{"compound": "SnO", "system": "two-dimensional structure", "method": "hybrid DFT (HSE06)", "conduction band minimum below the vacuum level [eV]": 2.10}
{"compound": "H2CdO2", "system": "two-dimensional structure, ε_biax = +1% in plane", "method": "DFT (PBEsol)", "conduction band minimum below the vacuum level [eV]": 2.14}
{"compound": "WMoTe4", "system": "two-dimensional structure", "method": "DFT (PBE)", "conduction band minimum below the vacuum level [eV]": 3.81}
{"compound": "Sb3GaSe4Te2", "system": "two-dimensional structure, ε_biax = +1.5% in plane", "method": "PBE0@PBE", "remark": "doubtful", "conduction band minimum below the vacuum level [eV]": 4.28}
{"compound": "WMo3SSe7", "system": "two-dimensional structure, ε_biax = -1% in plane", "method": "PBE+SOC", "remark": "doubtful", "conduction band minimum below the vacuum level [eV]": 3.88}
{"compound": "MoSe2", "system": "two-dimensional structure, uniaxial strain ε_xx = +0.5%, x ∥ shortest lattice vector", "method": "HSE03", "conduction band minimum below the vacuum level [eV]": 3.92}
{"compound": "GaSe", "system": "sheet", "method": "hybrid DFT (HSE06)", "conduction band minimum below the vacuum level [eV]": 3.30}
{"compound": "MnI2", "system": "sheet, +2% uniaxial strain along a shortest lattice vector, other dimensions held", "method": "DFT (PBE)", "conduction band minimum below the vacuum level [eV]": 4.07}
{"compound": "InSe", "system": "two-dimensional structure, ε_biax = +3% in plane", "method": "DFT (r2SCAN)", "conduction band minimum below the vacuum level [eV]": 3.74}
{"compound": "GeSb2Se2Te2", "system": "two-dimensional structure", "method": "DFT (r2SCAN)", "remark": "doubtful", "conduction band minimum below the vacuum level [eV]": 4.57}
{"compound": "MnZnPCl", "system": "sheet", "method": "DFT (r2SCAN)", "remark": "not the ground state; doubtful", "conduction band minimum below the vacuum level [eV]": 4.31}
{"compound": "Hg3AsSe4I", "system": "two-dimensional structure, ε_biax = +2% in plane", "method": "HSE06@PBE", "remark": "doubtful", "conduction band minimum below the vacuum level [eV]": 3.64}
{"compound": "Zn2PBr", "system": "two-dimensional structure", "method": "DFT (r2SCAN)", "remark": "doubtful", "conduction band minimum below the vacuum level [eV]": 3.39}
{"compound": "WMoSe4", "system": "two-dimensional structure", "method": "DFT (PBE)", "conduction band minimum below the vacuum level [eV]": 3.80}
{"compound": "W2Se3Te", "system": "two-dimensional structure, ε_biax = +3.2% in plane", "method": "DFT (PBE)", "remark": "doubtful", "conduction band minimum below the vacuum level [eV]": 3.82}
{"compound": "ScSbSeTe2", "system": "sheet, +0.5% uniaxial strain along a shortest lattice vector", "method": "DFT-LDA", "remark": "doubtful", "conduction band minimum below the vacuum level [eV]": 5.29}